DFT results

| Compound | System | Functional | Remark | Result |
|---|---|---|---|---|
| the reaction MoF6* → MoF5* + F* on Si-terminated Mo3Si(110) precovered with 14.8 F per nm² | 1.35 nm² cell | harmonic transition-state theory on rev-vdW-DF2 | this method missed its lab check on clean surfaces' barriers; the layer has a lower arrangement that the search missed; the saddle has no imaginary mode on a rigid slab; the surface itself rearranges; the layer rearranges into a higher form than its reference, and a lower one may exist; may include a further rebuilding of the surface; any barrier to entering the layer is left out | log10(reaction probability per collision from the gas) at 300 °C, site blocking by the layer ignored -3.7 |
| reaction Ir(cod)(Cp)* → Ir(Cp)* + cod* on Ir(211) precovered with 7.7 NH per nm² | 1.82 nm² cell, cod: 1,5-cyclooctadiene | harmonic transition-state theory on rev-vdW-DF2 | this method missed its lab check on clean surfaces' barriers; DFT didn't follow the whole path; may be too fast, as any rise to the separated fragments isn't counted | log10(reaction probability per collision from the gas) at 300 °C, site blocking by the layer ignored -16.4 |
| splitting of surface-bound (CH3)3CNH2 into surface-bound CH3C(CH2)(CH3)NH2 and one H adatom on Ru(0001) with C6H5C2H5 preadsorbed at an areal density of 1.3 nm⁻² | 1.59 nm² cell, PhEt: ethylbenzene | harmonic transition-state theory on r2SCAN+rVV10//rev-vdW-DF2 | the same calculation in rev-vdW-DF2 missed its lab check on clean surfaces' barriers; any barrier to entering the layer is left out; may be too fast, as any rise to the separated fragments isn't counted | log10(reaction probability per collision from the gas) at 300 °C, site blocking by the layer ignored 0.0 |
| dissociation of adsorbed TaF5 into adsorbed TaF4 and F on the H-covered, Al-terminated Al3Ta(110) surface (17.2 H nm⁻²) | supercell area of 1.4 nm² | harmonic transition-state theory on r2SCAN+rVV10//rev-vdW-DF2 | the same calculation in rev-vdW-DF2 missed its lab check on clean surfaces' barriers; the surface itself rearranges; the search may have missed a lower arrangement of the layer; may include a further rebuilding of the surface; any barrier to entering the layer is left out; may be too fast, as any rise to the separated fragments isn't counted | log10(reaction probability per collision from the gas) at 300 °C, site blocking by the layer ignored 0.0 |
| dissociation of adsorbed RuO4 into adsorbed RuO3 and O on the H-covered, Al-terminated RuAl(100) surface (16.7 H nm⁻²) | supercell area of 1.07 nm² | harmonic transition-state theory on optB88-vdW//rev-vdW-DF2 | the same calculation in rev-vdW-DF2 missed its lab check on clean surfaces' barriers; the saddle has no imaginary mode on a rigid slab; the surface itself rearranges; the layer rearranges into a higher form than its reference, and a lower one may exist; may be too fast, as any rise to the separated fragments isn't counted | log10(reaction probability per collision from the gas) at 300 °C, site blocking by the layer ignored 0.0 |
| the reaction MoO2(acac)2* → MoO2(acac)* + acac* on Mo(110) precovered with 1.1 acac per nm² | 1.75 nm² cell, acac: acetylacetonate | harmonic transition-state theory on optB88-vdW//rev-vdW-DF2 | the same calculation in rev-vdW-DF2 missed its lab check on clean surfaces' barriers; the barrier may be far too high, as the path may not begin at the reactant's lowest pose; the search may have missed a lower arrangement of the layer; may be too fast, as any rise to the separated fragments isn't counted | log10(reaction probability per collision from the gas) at 300 °C, site blocking by the layer ignored 0.0 |
| Si3H8* → SiH3SiHSiH3* + H* on the Ni-terminated (100) surface of δ-Ni2Si (b < a < c setting) with 5.7 CO/nm² preadsorbed | supercell area of 1.05 nm² | harmonic transition-state theory on r2SCAN+rVV10//rev-vdW-DF2 | the same calculation in rev-vdW-DF2 missed its lab check on clean surfaces' barriers | log10(reaction probability per collision from the gas) at 300 °C, site blocking by the layer ignored 0.0 |
| reaction Ni(iPr-amd)2* → Ni(iPr-amd)* + iPr-amd* on Ni/Si-terminated NiSi(111) precovered with 3.9 CH3 per nm² | 1.54 nm² cell, iPr-amd: N,N'-diisopropylacetamidinate | harmonic transition-state theory on optB88-vdW//rev-vdW-DF2 | the same calculation in rev-vdW-DF2 missed its lab check on clean surfaces' barriers; the surface itself rearranges; the layer rearranges into a higher form than its reference, and a lower one may exist; a lower path may have been missed; any barrier to entering the layer is left out; may be too fast, as any rise to the separated fragments isn't counted | log10(reaction probability per collision from the gas) at 300 °C, site blocking by the layer ignored -1.6 |
| reaction AlH3(N(CH3)3)* → AlH2(N(CH3)3)* + H* on Al/Ir-terminated IrAl(110) precovered with 3.9 Al per nm² | supercell area of 1.02 nm² | harmonic transition-state theory on r2SCAN+rVV10//rev-vdW-DF2 | the same calculation in rev-vdW-DF2 missed its lab check on clean surfaces' barriers; the barrier may be far too high, as the path may not begin at the reactant's lowest pose; the saddle has no imaginary mode on a rigid slab; an earlier saddle may be higher; may be too fast, as any rise to the separated fragments isn't counted | log10 of the reaction probability per incident gas molecule at 300 °C 0.0 |
| the reaction Al(CH3CH(CH2)CH3)3* → Al(CH3CH(CH2)CH3)2* + CH3CH(CH2)CH3* on Al/Ni-terminated NiAl(110) precovered with 2.4 Me-amd per nm² | 1.64 nm² cell, Me-amd: N,N'-dimethylacetamidinate | harmonic transition-state theory on RPBE//rev-vdW-DF2 | the layer rearranges into a higher form than its reference, and a lower one may exist; any barrier to entering the layer is left out; may be too fast, as any rise to the separated fragments isn't counted | log10(reaction probability per collision from the gas) at 300 °C, site blocking by the layer ignored -48.8 |
| reaction AlH3(N(CH3)3)* → AlH2(N(CH3)3)* + H* on Al/Rh-terminated RhAl(110) precovered with 15.8 Al per nm² | supercell area of 1.01 nm² | harmonic transition-state theory on r2SCAN+rVV10//rev-vdW-DF2 | the same calculation in rev-vdW-DF2 missed its lab check on clean surfaces' barriers; the barrier may be too high, as the path starts above the reactants' lowest state; the surface itself rearranges; may be too fast, as any rise to the separated fragments isn't counted | log10 of the reaction probability per incident gas molecule at 300 °C -0.1 |
| the reaction Nb(CH3)3Cl2* → Nb(CH3)2Cl2* + CH3* on Si-terminated NbSi2(10-12) precovered with 7.8 Cl per nm² | 1.53 nm² cell | harmonic transition-state theory on optB88-vdW//rev-vdW-DF2 | the same calculation in rev-vdW-DF2 missed its lab check on clean surfaces' barriers; the layer has a lower arrangement that the search missed; the surface itself rearranges; any barrier to entering the layer is left out; DFT didn't follow the whole path; may be too fast, as any rise to the separated fragments isn't counted | log10(reaction probability per collision from the gas) at 300 °C, site blocking by the layer ignored -5.9 |
| reaction AlH3(N(CH3)3)* → AlH3* + N(CH3)3* on Al-terminated γ-TiAl(110) precovered with 6.6 I per nm² | supercell area of 1.37 nm² | harmonic transition-state theory on optB88-vdW//rev-vdW-DF2 | the same calculation in rev-vdW-DF2 missed its lab check on clean surfaces' barriers; the surface itself rearranges; the layer rearranges into a higher form than its reference, and a lower one may exist; may include a further rebuilding of the surface; any barrier to entering the layer is left out; no saddle, and the path may rise further; may be too fast, as any rise to the separated fragments isn't counted | log10(reaction probability per collision from the gas) at 300 °C, site blocking by the layer ignored -6.4 |
| reaction Rh(acac)(cod)* → Rh(cod)* + acac* on Rh(111) precovered with 15.9 Zn per nm² | 1.57 nm² cell, acac: acetylacetonate, cod: 1,5-cyclooctadiene | harmonic transition-state theory on RPBE//rev-vdW-DF2 | may be too fast, as any rise to the separated fragments isn't counted | log10 of the reaction probability per incident gas molecule at 300 °C -18.8 |
| HI(ads) → H(ads) + I(ads) on Al/Co-terminated CoAl(110) with a preadsorbed I coverage of 3.3 nm⁻² | supercell area of 0.91 nm² | harmonic transition-state theory on RPBE//rev-vdW-DF2 | any barrier to entering the layer is left out; the saddle is mainly another motion than the bond's breaking | log10(reaction probability per collision from the gas) at 300 °C, site blocking by the layer ignored -1.9 |
| CoH(PF3)4* → CoH(PF3)3* + PF3* on CoSi2(111) with Si termination and a N(CH3)2 precoverage of 2.7 per nm² | supercell area of 1.49 nm² | harmonic transition-state theory on RPBE//rev-vdW-DF2 | may be too fast, as any rise to the separated fragments isn't counted | log10(reaction probability per collision from the gas) at 300 °C, site blocking by the layer ignored -25.4 |